Computed values

According to r2SCAN meta-GGA, Sn3Ge3S3Te2Se (space group Cm) has an average volume per atom of 26.4 Å^3/atom.
According to GAM, ordered TaAs0.25P1.75 (space group P1) has an average volume per atom of 15.2 Å^3/atom.
According to DFT-LDA, Al2SSe2 (space group Cm) has an average volume per atom of 22.5 Å^3/atom.
At the DFT (PBEsol) level, LuNbS4 (space group I4_1/a) shows an average volume per atom of 21.2 Å^3/atom.